First-principles data

According to r2SCAN+rVV10, hexagonal Ru₇B₃(112̄0) on a tetragonal ZnF₂(100) substrate has a shortest interatomic distance across the interface of 1.47 Å and a dipole-induced potential shift at the interface of -1.34 eV.